DFT results

Compound & Case & Functional & Result \\
\hline
[MoF$_{3}$(OH)(H$_{2}$O)$_{2}$]⁻ anion in water & octahedral quartet, three unpaired electrons & B3LYP-D4/C-PCM with no outer waters & O–H bond length for the most positively charged H 0.972 Å; zero-point energy 173.5 kJ mol⁻¹; coordination number of Mo 6 \\
[Zn(C$_{2}$H$_{7}$NO)(H$_{2}$O)$_{4}$]2+ in water & octahedral, singlet, ligand bound by 1 alcohol OH and 1 amine N, protonated at coordinated alcohol O; ligand, in any protonation state: ethanolamine & B3LYP-D4/C-PCM with no outer waters & O–H bond length for the most positively charged H 0.971 Å; zero-point energy 520.4 kJ mol⁻¹; coordination number of Zn 6 \\
aqueous-phase [Ni(NH$_{3}$)$_{3}$(OH)(H$_{2}$O)$_{2}$]+ & triplet state, octahedral geometry & B3LYP-D4/C-PCM with no outer waters & O–H bond length for the most positively charged H 0.970 Å; zero-point energy 460.1 kJ mol⁻¹; coordination number of Ni 6 \\
aqueous-phase [Cr(C$_{6}$H$_{4}$O$_{2}$)(H$_{2}$O)$_{4}$]+ & octahedral, quartet, ligand bound by 2 phenolic O; ligand, in any protonation state: catecholate & B3LYP-D4/C-PCM with no outer waters & O–H bond length for the most positively charged H 0.972 Å; zero-point energy 492.1 kJ mol⁻¹; coordination number of Cr 6 \\